DFT results

| formula | case | method | remark | result |
|---|---|---|---|---|
| gas-phase addition of H2S to RuOF4 to form Ru(OH)(SH)F4 | - | ωB97X-D3(BJ) | spin-contaminated | ΔS of reaction at 1 bar and 298 K -102.9 J/(mol K); zero-point energy correction to the reaction enthalpy 5.9 kJ/mol |
| amorphous SiO2 with 4.1 F per nm² | O atom (bonded to O and Si of the surface) of adsorbed atomic O, coverage 0.69 per nm² | r²SCAN ΔSCF on r²SCAN+rVV10 geometries | its lab check passed, but had no case like this; one small patch, and a learned potential made the glass; the surface is metastable, as it has a lower form; a bond of the surface opens; less sure, as electrons probably drifted into a level that the hole pulls down | E_B(O 1s) (adsorbate-free surface E_vac = 0, calibrated to one experimental line) 539.72 eV; O 1s chemical shift referenced to the substrate's own O 1s line 0.92 eV; O 1s final-state shift vs. the substrate line -0.36 eV |
| B adatom on Ta(100) | - | PBEsol | not checked against measurements | atomic adsorption energy with respect to the isolated atom (negative means binding) -7.834 eV |
| the reactant complex of the gas-phase protolysis TiF4 + CH3SH → Ti(CH3S)F3 + HF | singlet | ωB97X-D3(BJ) | - | ΔS(298 K, 1 bar) relative to separated reactants -135.7 J/(mol K); Hirshfeld partial charge summed over the first reactant's atoms -0.25 e |